Computed values

At the transition-state theory with Eckart tunneling on PBE0-D3(BJ)//ωB97X-D3(BJ) level, the reaction of IrH(CO)4 with SiH4 to form Ir(SiH3)(CO)4 and H2 in the gas phase (remark: not checked against measurements) shows a base-10 logarithm of the limiting high-pressure rate constant k∞ in cm³ molecule⁻¹ s⁻¹ at 100 °C of -43.4, a base-10 logarithm of the limiting high-pressure rate constant k∞ in cm³ molecule⁻¹ s⁻¹ at 200 °C of -37.1, a base-10 logarithm of the limiting high-pressure rate constant k∞ in cm³ molecule⁻¹ s⁻¹ at 300 °C of -32.9 and a base-10 logarithm of the limiting high-pressure rate constant k∞ in cm³ molecule⁻¹ s⁻¹ at 400 °C of -29.9.
According to HSE06 on r2SCAN geometries, a Zn atom (bonded to 4 O at 1.93 to 2.15 Å) in amorphous indium gallium zinc oxide with an atomic ratio of In:Ga:Zn = 3:1:2 (melt-quench model no. 3, without defects) (remark: such values missed their lab check; a learned potential made the glass) has a ⁶⁷Zn quadrupolar coupling constant C_Q of -29.0 MHz.
According to scalar-relativistic Hartree-Fock, a two-atom system of uncharged Ni and Rh in free space (head-on approach along the lowest potential curve found, at the stated c.m. energy) (remark: not checked against measurements) has a distance of closest approach r0 at E = 3 eV of 1.921 Å, a distance of closest approach r0 at E = 10 eV of 1.607 Å, a distance of closest approach r0 at E = 30 eV of 1.323 Å, a distance of closest approach r0 at E = 100 eV of 1.042 Å, a distance of closest approach r0 at E = 300 eV of 0.814 Å and a distance of closest approach r0 at E = 1000 eV of 0.605 Å.
According to r2SCAN + Boltzmann transport with a constant mean free path, Mo3S3Br (space group No. 148) (crystal structure from r2SCAN) (remark: not checked against measurements) has an orbital magnetoresistance with the field perpendicular to the current (three-axis average, field × mean free path = 100 T nm) of 1.4 %, an orbital magnetoresistance with the field perpendicular to the current (three-axis average, field × mean free path = 1000 T nm) of 36 %, an orbital Δρ/ρ (B ∥ I, three-axis average, Bℓ = 100 T nm) of 1.2 % and an orbital Δρ/ρ (B ∥ I, three-axis average, Bℓ = 1000 T nm) of 25 %.
According to rev-vdW-DF2, B in place of one N atom in the top plane of the TiN(100) surface has a height of B relative to the top atomic plane of the clean surface of 0.19 Å, a shift of B from its lattice site of 0.19 Å, a shortest B–Ti distance of 2.18 Å, a B Bader charge of -1.47 e and a largest host-lattice atomic displacement u_max of 0.05 Å.
At the HSE06 on r2SCAN+rVV10 geometries level, layered hexagonal phase of Al0.75Sc0.25N with an yttrium cation fraction of 16.7%, constrained to stay flat (stress-free, Al28Sc12Y8N48 SQS supercell, one configuration) (remark: not checked against measurements) shows an energy difference from the wurtzite phase, E − E_wurtzite of 112.4 meV per formula unit.
According to detailed balance with unit sticking on rev-vdW-DF2, MoOI3 on Mo(321) (remark: this method missed its lab check on binding energies; a pose with a barely broken bond is lower; some starts fell apart, so it may be short-lived) has a log10 k_des(200 °C) in s⁻¹ of -59.8, a log10 k_des(300 °C) in s⁻¹ of -46.0 and a log10 k_des(400 °C) in s⁻¹ of -36.4.
At the ωB97M-V//ωB97X-D3(BJ) level, the gas-phase electron-impact dissociative ionization HN3 + e⁻ → N⁺ + N2H + 2e⁻ (parent molecule: hydrazoic acid) shows a thermochemical threshold Eth(0 K) of 18.89 eV.
At the optB86b-vdW on r2SCAN geometries level, Ru diffusing by the vacancy mechanism in TaC (space group No. 225) (replacing carbon, paired with a vacancy on the C sublattice, rich limits from elemental solids or vacancy formation energy falling to zero, secondary compounds ignored) (remark: the same calculation in r2SCAN missed its lab check; diffusion in real samples may be far faster) shows an activation energy for diffusion including vacancy formation in the tantalum-rich limit of 2.61 eV and an activation energy for diffusion including vacancy formation in the carbon-rich limit of 3.21 eV.
According to PBE0-D3(BJ), the gas-phase reaction GeMe3(NHtBu) → GeMe3 + NHtBu has an initial-state Ge-N bond length for the ligand that is lost of 1.846 Å, a total Wiberg-Mayer bond order to the leaving ligand of 0.87, a relaxed force constant of the bond that breaks of 306 N/m, a q_Bader(LG), reactant (LG = leaving group) of -0.56 e and an unrelaxed electronic dissociation energy of 346 kJ mol⁻¹.
At the harmonic transition-state theory on optB88-vdW//rev-vdW-DF2 level, the reaction Ir(C2H5)(CO)3* → Ir(CO)3* + C2H5* on Ir(111) (remark: the same calculation in rev-vdW-DF2 missed its lab check on barriers; a ligand is bound by another atom than usual; the barrier may be far too high, as the path may not begin at the reactant's lowest pose) shows a log10 of the rate constant of the forward reaction in s⁻¹ at 200 °C of -0.3, a log10 of the rate constant of the forward reaction in s⁻¹ at 300 °C of 2.2 and a log10 of the rate constant of the forward reaction in s⁻¹ at 400 °C of 3.9.
According to DFT-HSE06, substitutional H on the S site in zinc-blende CdS has a shortest H–Cd bond length, q = +1 of 1.96 Å and a hydrogen displacement from the lattice site in the +1 charge state of 0.71 Å.